Computed values

Formula	Case	Theory	Remark	Result
SiI_ads → I_ads + Si_ads on Si-precovered Mo(110), with 16.9 × 10^14 Si atoms/cm² already on the surface	1.12 nm² cell	rev-vdW-DF2	not checked against measurements; the surface itself rearranges	reaction energy E$_{rxn}$, non-interacting separate adsorbates 0.13 eV
N$_{2}$O* dissociation to NO* and N* on the PhEt-covered Ru(0001) surface (1.3 PhEt/nm²)	1.59 nm² cell, PhEt: ethylbenzene	rev-vdW-DF2	not checked against measurements	reaction energy E$_{rxn}$, non-interacting separate adsorbates -2.06 eV
the reaction Co(PF3)3* → Co(PF3)2* + PF3* on Si-terminated CoSi2(111)	-	optB88-vdW//rev-vdW-DF2	this method puts whole depositions too far uphill	reaction energy E$_{rxn}$, non-interacting separate adsorbates -0.87 eV
the reaction CCHCHCCHCO* → CHCCHCHC* + CO* on Ir(111)	-	RPBE//rev-vdW-DF2	not checked against measurements	reaction energy E$_{rxn}$, non-interacting separate adsorbates -1.21 eV
vitreous HfSiO$_{4}$	reaction Si-O + H2 → Si-H + H-O of one molecule with one Si-O bond, at one 1.65 Å bond picked as typical, with the attacked Si bonded to 4 O, and the leaving O to 1 Si and 2 Hf at angles of 95° and 127° to the bond	PBE0-D3(BJ) on r2SCAN+rVV10 geometries	the same calculation in r2SCAN+rVV10 missed its lab check on reaction energies; a learned potential made the glass; other bonds change too; the search is unsure in glasses with a metal	E(product) − E(empty glass) − E(free molecule) 1.30 eV
reaction cyclo[CH2CH2CHCHCH]* → CpH* + H* on Sc/Si-terminated ScSi(010) (axes c < a < b)	-	r2SCAN+rVV10//rev-vdW-DF2	not checked against measurements	reaction energy E$_{rxn}$, non-interacting separate adsorbates 0.15 eV
surface step RuO(OH)(ads) → RuO$_{2}$(ads) + H(ads) on CsCl-structured RuSi(110) with mixed Ru/Si termination	-	RPBE//rev-vdW-DF2	this method puts whole depositions too far uphill; the surface itself rearranges	reaction energy E$_{rxn}$, non-interacting separate adsorbates -0.13 eV
dissociation of adsorbed CH$_{3}$N(CH$_{2}$)CH$_{2}$CN(CH$_{3}$)CH$_{3}$ into adsorbed CH$_{3}$N(CH)CH$_{2}$CN(CH$_{3}$)CH$_{3}$ and H on Ni(111)	-	rev-vdW-DF2	not checked against measurements	reaction energy E$_{rxn}$, non-interacting separate adsorbates 0.05 eV
the reaction SiFCH3* → SiCH3* + F* on Ni/Si-terminated NiSi(111)	-	optB88-vdW//rev-vdW-DF2	not checked against measurements	reaction energy E$_{rxn}$, non-interacting separate adsorbates -0.73 eV
the reaction CuCl* + Zn* → ZnCl* + Cu* on Cu(111)	-	rev-vdW-DF2	this method puts whole depositions too far uphill	reaction energy E$_{rxn}$, non-interacting separate adsorbates -0.10 eV
methylated amorphous SiO2 (a model of SiOCH), with 2.8 Si-CH3 and 1.4 OH per nm²	reaction O-H* + SiHCl3 → O-SiHCl2* + HCl, 1.45 nm² cell	ωB97M-V//r2SCAN+rVV10	not checked against measurements; one patch of a glass that a learned potential made; the slab may have a lower form	adsorbed-product state energy with respect to the isolated reactants -0.74 eV; overall energy change of reaction from isolated reactants to isolated products -0.50 eV; gaseous product desorption energy 0.24 eV
the reaction Ta(NH2)I* → Ta(HI)(NH)* on N-terminated ε-TaN(10-11)	-	RPBE//rev-vdW-DF2	this method puts whole depositions too far uphill	reaction energy E$_{rxn}$, non-interacting separate adsorbates 1.82 eV
the reaction N(CH3)2* → CH3NCH2* + H* on Si-terminated HfSi(210) (axes b < c < a)	-	rev-vdW-DF2	not checked against measurements	reaction energy E$_{rxn}$, non-interacting separate adsorbates 0.18 eV
amorphous Si$_{2}$N$_{2}$O with surface coverages of 1.7 nm⁻² for NH$_{2}$, 3.4 nm⁻² for OH and 3.4 nm⁻² for NH	reaction N-H* + B2H6 → N-B2H5* + H2, 1.18 nm² cell	HSE06-D3(BJ)//r2SCAN+rVV10	not checked against measurements; its edge-sharing tetrahedra may be unusually reactive; one patch of a glass that a learned potential made; other bonds change too; the slab has a lower form	adsorbed-product state energy with respect to the isolated reactants -0.70 eV; overall energy change of reaction from isolated reactants to isolated products -0.62 eV; gaseous product desorption energy 0.09 eV
the reaction CHNH* → HCN* + H* on Si-terminated Mo5Si3(110)	-	rev-vdW-DF2	not checked against measurements	reaction energy E$_{rxn}$, non-interacting separate adsorbates 0.16 eV
bare TiSi$_{2}$ (C54) (001)	reaction MoCl5 → MoCl4* + Cl* at a full inhibitor layer of aniline (bound by aniline → C6H6N* + H*; 4.5 per nm²), 1.57 nm² cell	optB88-vdW//r2SCAN+rVV10	not checked against measurements; other bonds change too; the inhibitors move aside, over an unknown barrier; the slab has a lower form	adsorbed-product state energy with respect to the isolated reactants 0.01 eV
TiN (100), bare	reaction MoF6 → MoF5* + F* at a full inhibitor layer of acetylacetone (enol) (bound by Hacac → C5H7O2* + ½ H2; 3.4 per nm²), less one molecule per cell,, 1.78 nm² cell	r2SCAN+rVV10	not checked against measurements; other bonds change too	adsorbed-product state energy with respect to the isolated reactants -4.60 eV
the reaction MoO2Cl2* + SiCl3* → MoO2Cl* + SiCl4* on Mo/Si-terminated tetragonal MoSi2(110)	-	r2SCAN+rVV10//rev-vdW-DF2	this method puts whole depositions too far uphill	reaction energy E$_{rxn}$, non-interacting separate adsorbates 0.62 eV
β-Si3N4(0001) with 6.0 NH2 and 6.0 NH per nm²	reaction N-H* + SiH2Cl2 → N-SiHCl2* + H2 (first ligand exchange), 1.50 nm² cell	r2SCAN+rVV10	not checked against measurements; other bonds change too	ΔE from infinitely separated reactants to infinitely separated products -1.04 eV; net energy change for adsorption plus surface reaction, starting from separated reactants and excluding product desorption -1.10 eV; energy required to desorb the gaseous product 0.06 eV
reaction cyclo[CH(SiCl3)CHCHCHCH]* → cyclo[CH(SiCl2)CHCHCHCH]* + Cl* on Si-terminated TiSi(210) (axes b < c < a)	-	RPBE//rev-vdW-DF2	not checked against measurements	reaction energy E$_{rxn}$, non-interacting separate adsorbates -1.13 eV
otherwise H-covered Si(001)-(2×1) with SB steps (rebonded)	reaction BH3(g) → BH2* + H* (dissociative adsorption) at two neighbouring rebonded atoms at a step's foot (bare Ge and bare Ge), 4.73 nm² cell	HSE06-D3(BJ)//r2SCAN+rVV10	not checked against measurements	reaction energy from separated reactants to product -1.94 eV
reaction Mo((CH3)3CN)2(N(CH3)2)2(NH2)* → Mo((CH3)3CN)2(N(CH3)2)2(NH)* + H* on Mo/N-terminated β-Mo2N(001)	-	rev-vdW-DF2	this method puts whole depositions too far uphill	reaction energy E$_{rxn}$, non-interacting separate adsorbates -0.01 eV
the reaction HN(CH3)2* → CH3NHCH2* + H* on Si-terminated MnP-type RhSi(011) (axes b < a < c)	-	rev-vdW-DF2	not checked against measurements	reaction energy E$_{rxn}$, non-interacting separate adsorbates 0.56 eV
CH$_{3}$CH(ads) → CH$_{2}$CH(ads) + H(ads) on IrAl(110) with mixed Al/Ir termination	-	rev-vdW-DF2	not checked against measurements	reaction energy E$_{rxn}$, non-interacting separate adsorbates -0.47 eV